compound & space group & system & functional & remark & result & expt. \\
\hline
alpha-Fe2O3 & R-3c & +1.5% biaxial strain in the (0001) plane & DFT (r2SCAN) & doubtful: the run may have ended in a false, metastable or unconverged electronic or spin state & mh* (harmonic average over directions) 1.620 mₑ; maximum atom-resolved spin moment 4.012 Bohr magnetons & unstrained Fe2O3 (α, corundum, R-3c): ordered moment 5 μB (for Fe, approximate, neutron diffraction) \\
Zr6CN3 & No. 146 & under biaxial strain of -1.5% in the (0001) plane & DFT (r2SCAN) & - & density of electronic states g(E) within roughly 0.2 eV on either side of the Fermi level 0.593 states/eV per atom; E_strained − E_unstrained 8.858 meV atom⁻¹; half-trace of the in-plane stress tensor (compression negative) -6.439 GPa & - \\
NaLaZr2O6 & P4/mmm & at 8 GPa & DFT-PBE & - & volumetric strain -4.542 % & - \\
AgCu2Sb & No. 216 & 6 GPa & DFT-PBEsol & - & volume 15.4 Å^3/atom & - \\
ordered K0.5Na0.5ZnF3 & No. 225 & 9 GPa & DFT-PBE & without LO-TO splitting & top zone-centre optical mode 608 1/cm & - \\
PtPdTe4 & P2/m & - & rSCAN & - & density of electronic states g(E) within roughly 0.2 eV on either side of the Fermi level 0.438 states/eV per atom & - \\
SnPbBr4 & P2/m & +3.6% shear strain between [010] and [001] & DFT (LDA) & - & me* 0.37 mₑ & - \\
BaNi4PbSi2 & No. 187 & - & DFT (r2SCAN) & - & density of electronic states g(E) within roughly 0.2 eV on either side of the Fermi level 0.661 states/eV per atom & - \\
WSi3O8 & No. 25 & - & DFT-PBE & - & density of electronic states g(E) within roughly 0.4 eV on either side of the Fermi level 0.221 states/eV per atom & - \\
ordered Sn1.5Ge1.5N4 & No. 174 & under biaxial strain of +3% in the (0001) plane & DFT-PBE & doubtful: the gap is so narrow that the bands may be crossed or inverted & calculated band gap 0.08 eV & - \\
ordered LaCl1.5Br1.5 & No. 6 & +5.4% [010]/[001] shear strain & PBE0 & - & calculated smallest direct gap 5.625 eV & - \\
SiO2 & No. 181 & under biaxial strain of -3.6% in the (11-20) plane & DFT-PBE & doubtful & mh* (harmonic average over directions) 2.519 mₑ & - \\
NaAgSe & P4/nmm & +1.5% biaxial strain in the (001) plane & PBE+D3(BJ) & - & volume 21.2 Å^3/atom & - \\
ordered CaTi0.5Zr0.5O3 & No. 123 & - & PET-OMAD-S+D3(BJ) (machine-learned potential) & - & volume 12.3 Å^3/atom & - \\
Ca2SnTeO6 & No. 12 & under biaxial strain of +1.5% in the (001) plane & DFT-PBE & - & cell length a 10.13 Å; b-axis length 5.929 Å; cell length c 5.732 Å; density ρ 5.003 g/cc; average nearest-neighbour interatomic distance 2.165 Å; minimum first-shell distance around Sn 2.109 Å & - \\
NiCu2 & No. 225 & - & MACE-MPA-0 (machine-learned potential) & - & volume 14.1 Å^3/atom & - \\